| Compound | Case | Theory | Remark | Log10 of the equilibrium fractional coverage by the intact molecule, ignoring reactions (250 °C) |
|---|---|---|---|---|
| a-HfO2 with an OH site density of 6.7 sites/nm² | diethylzinc adsorbed on a full inhibitor layer of (dimethylamino)trimethylsilane (bound by SiMe3(NMe2) + H* → SiC3H9* + C2H7N; 2.5 per nm²), surface cell area 1.19 nm², p = 10 Pa | transition-state theory on rev-vdW-DF2//r2SCAN+rVV10 | not checked against measurements; one patch of a glass that a learned potential made; with estimated vibrations | -9.3 |